First-principles data

- FeCoNi2 in Pmm2: vdW-DF-C09 magnetic moment per atom 1.36 Bohr magnetons per atom
- MnSn2TaO8 in Cmm2: HSE06 hybrid DFT magnetic moment per atom 0.33 Bohr magnetons per atom
- Ti2CrRu in Fm-3m: WC magnetic moment per atom 0.38 Bohr magnetons per atom
- GdCoPb5 in P4/mmm, +2% biaxial strain in the (001) plane: HSE06 hybrid DFT magnetic moment per atom 1.28 Bohr magnetons per atom
- TbPtC2 in Amm2, under uniaxial strain of -1% in the [100] direction: r2SCAN meta-GGA (remark: doubtful: the cells may be in different spin or electronic states, so their differences needn't come from the stated change) magnetic moment per atom 1.47 Bohr magnetons per atom
- Ni3Pb in Pm-3m, in the Pd3Pb lattice: AM05 magnetic moment per atom 0.00 Bohr magnetons per atom
- LiSmS2 in R-3m: v2-sregTM magnetic moment per atom 1.25 Bohr magnetons per atom
- MgRuO4 in I41/amd: SCAN magnetic moment per atom 0.00 Bohr magnetons per atom
- VNbO4 in P-4m2: WC magnetic moment per atom 0.33 Bohr magnetons per atom
- MgV4Co5 in P4/mmm: WC magnetic moment per atom 0.66 Bohr magnetons per atom
- Mn3Sn in P63/mmc: DFT (PBEsol) magnetic moment per atom 1.25 Bohr magnetons per atom
- Ti2CoAu in P4/mmm: v2-sregTM magnetic moment per atom 0.33 Bohr magnetons per atom